{"formula": "HfSnSe2Te2", "sg": "P-3m1", "case": "-3.6% uniaxial strain along [0001], other dimensions held", "xc": "DFT (r2SCAN)", "density of states within about 0.2 eV of the Fermi energy [states/eV per atom]": 0.138}
{"formula": "Co1 Ti2", "sg": "#140", "xc": "DFT (r2SCAN)", "density of states within about 0.2 eV of the Fermi energy [states/eV per atom]": 1.120}
{"formula": "Al6 Ge2 Pt1", "sg": "#189", "xc": "PET-OMAD-S (machine-learned potential)", "formation enthalpy [eV atom⁻¹]": -0.3}
{"formula": "I1 Li6 O5 Sb1", "sg": "#216", "xc": "SevenNet-l3i5 (machine-learned potential)", "formation enthalpy [eV atom⁻¹]": -1.7}
{"formula": "Cs2 F6 In1 Rb1", "sg": "#148", "xc": "SevenNet-0 (machine-learned potential)", "atomic volume [Å3/atom]": 22}
{"formula": "Ag1 Al1 Ti1", "sg": "#194", "xc": "hybrid DFT (HSE06)", "softest optical mode frequency at q = 0 (negative if unstable) [cm⁻¹]": 81.72}
{"formula": "Cs1 Li1 S2 Sn1", "sg": "#12", "xc": "PET-OMAD-S (machine-learned potential)", "bulk modulus K [GPa]": 19}
{"formula": "Al2GeTe", "sg": "I-42d", "xc": "DFT (PBEsol)", "formation enthalpy [eV atom⁻¹]": -0.2}
{"formula": "A15 V3Si", "sg": "#223", "xc": "WC", "density of states within about 0.2 eV of the Fermi energy [states/eV per atom]": 1.557}
{"formula": "SrMg6Ga2", "sg": "P4/mmm", "xc": "DFT (r2SCAN)", "atomic volume [Å3/atom]": 23}
{"formula": "As2 Cs1 Mg4 P1", "sg": "#123", "case": "P = 3 GPa", "xc": "vdW-DF3-opt1", "softest optical mode frequency at q = 0 (negative if unstable) [cm⁻¹]": 65.33}
{"formula": "Bi1 Sb1 Te3", "sg": "#12", "xc": "optB86b-vdW", "remark": "doubtful: it includes the strain energy of another functional's geometry", "ΔH_mix relative to Sb2Te3 (P-3m1) and Bi2Te3 (P-3m1) [meV per atom]": 1.362}
{"formula": "Au1 Cd2 In1 S4", "sg": "#121", "xc": "HISS", "calculated minimum vertical band gap [eV]": 1.639, "hole effective mass m_h* harmonically averaged over directions [m_0]": 0.439}
{"formula": "Pt1 Rh1 Ru1 W1", "sg": "#47", "xc": "SOGGA", "atomic volume [Å3/atom]": 14}
{"formula": "Ir1 Mg1 Ru1 Ti1", "sg": "#216", "case": "+2% biaxial strain in (111), no Poisson relaxation", "xc": "DFT (r2SCAN)", "density of states within about 0.2 eV of the Fermi energy [states/eV per atom]": 0.669, "average band velocity magnitude at E_F [10⁵ m/s]": 4.628, "elastic strain energy [meV per atom]": 15.54, "⟨σ_∥⟩ (tension positive) [GPa]": 8.150}
{"formula": "Ru2 Si1 Ta1", "sg": "#123", "case": "in the unit cell of WRu2Si", "xc": "DFT (PBEsol)", "density of states within about 0.2 eV of the Fermi energy [states/eV per atom]": 0.715, "average band velocity magnitude at E_F [10⁵ m/s]": 4.925, "directionally averaged bare plasma frequency [eV]": 6.632, "bare in-plane plasma frequency ω_p,ab [eV]": 7.437, "ħω_p,c [eV]": 4.619, "⟨ρλ⟩ (orientational average) [10⁻¹⁶ Ω m²]": 6.933}
{"formula": "N1 Sc1", "sg": "#187", "xc": "hybrid DFT (HSE06)", "formation enthalpy [eV atom⁻¹]": -1.5, "measured": "N1 Sc1 (NaCl type, Fm-3m): formation enthalpy = -297.9 kJ/mol (298 K)"}
{"formula": "rhombohedral Al4C3", "sg": "#166", "case": "-1% uniaxial strain parallel to [1-100]", "xc": "DFT (r2SCAN)", "lattice parameter c [Å]": 24.95, "crystal density [g/cm³]": 3.005, "mean distance to the closest neighbouring atom [Å]": 1.956, "minimum first-shell coordination distance d_min of C [Å]": 1.914, "largest C–ligand distance in the first coordination shell [Å]": 2.170, "mean lateral strain ε_lat [%]": 0.216, "measured": "unstrained Al4C3 (D71, R-3m): a = 3.33, c = 24.94 Å; unstrained Al4C3 (hexagonal, R-3m): density = 2.99 g/cm³"}
{"formula": "Ag3 Ba2 Ga1", "sg": "#25", "xc": "DFT-LDA", "remark": "without LO-TO splitting", "highest Γ-point phonon frequency [cm⁻¹]": 177}
{"formula": "Ag1 Ca1 Ir1", "sg": "#74", "xc": "DFT (PBEsol)", "polycrystalline longitudinal sound velocity [km s⁻¹]": 4.255, "S-wave velocity of the polycrystalline material [km s⁻¹]": 2.156, "Debye temperature (elastic) [K]": 270.2}
{"formula": "As1 Ba1 Ru1", "sg": "#129", "xc": "MACE-MPA-0 (machine-learned potential)", "C44 [GPa]": 0.71, "Poisson's ratio from the Hill-averaged bulk and shear moduli": 0.309}
{"formula": "Ag1 Ti1 Zr2", "sg": "#123", "xc": "DFT (PBEsol)", "crystal density [g/cm³]": 7.244, "mean distance to the closest neighbouring atom [Å]": 2.980, "a [Å]": 3.064, "lattice parameter c [Å]": 8.258, "Ag-site bond length averaged over the 12 nearest neighbours [Å]": 3.033}
{"formula": "Al1 B1 P2", "sg": "#115", "xc": "r²SCAN0", "calculated minimum vertical band gap [eV]": 2.151}
{"formula": "Fe2AlSi", "sg": "P4/mmm", "case": "-1.2% biaxial strain in the (100) plane", "xc": "SCAN", "atomic volume [Å3/atom]": 10}
{"formula": "Cr2Mn", "sg": "Cmcm", "case": "-0.8% biaxial strain in the (010) plane", "xc": "DFT (r2SCAN)", "density of states within about 0.2 eV of the Fermi energy [states/eV per atom]": 1.073, "elastic strain energy [meV per atom]": 2.183, "⟨σ_∥⟩ (tension positive) [GPa]": -4.102}
{"formula": "Br6 Cd1 Pb1", "sg": "#148", "xc": "r²SCAN+rVV10", "atomic volume [Å3/atom]": 30}
{"formula": "Au2 Li1 Si1", "sg": "#225", "xc": "DFT (PBEsol)", "atomic volume [Å3/atom]": 15}
{"formula": "Mo1 Nb2 Pd1", "sg": "#123", "xc": "HISS", "atomic volume [Å3/atom]": 16}
{"formula": "Cu2CrGaO4", "sg": "C2/m", "xc": "HSEsol", "maximum spin magnetic moment on a single atom [μB]": 2.854}
{"formula": "Co1 Ga1 Hf1 Os1", "sg": "#216", "case": "in the unit cell of HfFeCoGa", "xc": "AM05", "net spin moment [μB per atom]": 0.0}
{"formula": "Cu2 Hg1 S4 Si1", "sg": "#7", "case": "applied [001]–[010] shear of +4.5%", "xc": "CHGNet 0.3.0 (machine-learned potential)", "elastic strain energy [meV per atom]": 1.090, "shear stress component [GPa]": 0.389}
{"formula": "Ga2 Se2 Te1", "sg": "#109", "case": "-3% uniaxial strain parallel to [001]", "xc": "hybrid DFT (HSE06)", "calculated band gap [eV]": 2.6}